DFT results

DFT (PBEsol) run on K₆B₂AsP₃ in P1 finished: computed energy gap = 1.63 eV